First-principles data

Calculations on CeAu3Al7 (R-3c) with r²SCAN yield an unscreened plasma energy of the conduction electrons of 3.05 eV, a minimum unscreened ħω_p over polarizations of 1.78 eV, a lowest-energy plasmon of 15.01 eV, a solar-weighted absorptance of an optically thick sample of 43 %, a visible light transmittance of a 10 nm film of 16 % and a spectral width of the hyperbolic regime of 0.00 eV.
With r²SCAN, we obtain for CaAg8Ga4 (I4/mmm) a main component Vzz of the EFG tensor at Ca of -0.21 ×10²¹ V/m², an EFG asymmetry (Ca) of 0.00, a magnitude of the Ca quadrupole coupling constant of 0.204 MHz, a highest zero-field quadrupole resonance frequency of the Ca nuclei of 0.044 MHz, a main component Vzz of the EFG tensor at Ga of -2.06 ×10²¹ V/m² and an EFG asymmetry (Ga) of 0.52.
Calculations on BaMg2Ge2 (I4/mmm) with r²SCAN yield a magnitude of the Mg quadrupole coupling constant of 0.924 MHz, a highest zero-field quadrupole resonance frequency of the Mg nuclei of 0.277 MHz, a main component Vzz of the EFG tensor at Ge of 12.6 ×10²¹ V/m², an EFG asymmetry (Ge) of 0.00, a magnitude of the Ge quadrupole coupling constant of 59.7 MHz and a highest zero-field quadrupole resonance frequency of the Ge nuclei of 9.94 MHz.
With r²SCAN, we obtain for ordered Sr0.2Ca0.8O (C2/m) a m*_DOS (electrons) of 1.2 m₀, a conduction band effective density of states Nc at room temperature of 3.5e+19 cm^-3, a gap to the next-higher conduction band of 1.54 eV, an effective mass (holes) of 1.5 m₀, a DOS effective mass m*_DOS (holes) of 3.4 m₀ and a Nv at room temperature of 1.6e+20 cm^-3.